Simulation summary

At the r2SCAN level, orthorhombic HoAcO$_{3}$ in Pnma, #62 shows a m$_{e}$* of 0.36 m₀.
At the r2SCAN level, α-MgSO$_{4}$ shows a m$_{e}$* of 0.50 m₀.
According to r2SCAN, rhombohedral AcGaF$_{6}$ in R$\bar{3}$m, #166 has a m$_{e}$* of 0.49 m₀.
According to r2SCAN, rhombohedral Sr$_{2}$BN$_{2}$Br in R$\bar{3}$m, #166 has a m$_{e}$* of 0.41 m₀.
At the r2SCAN level, tetragonal Tl$_{4}$NpO$_{5}$ in I4/m, #87 shows a m$_{e}$* of 3.80 m₀.
According to r2SCAN, NpO2(SO4) in P21/c has a m$_{e}$* of 49.00 m₀.
According to r2SCAN, trigonal KTlHfF$_{6}$ in P$\bar{3}$1c, #163 has a m$_{e}$* of 0.90 m₀.
At the r2SCAN+rVV10 level, C26H22N2O10S2 in P-1 shows a m$_{e}$* of 28.00 m₀.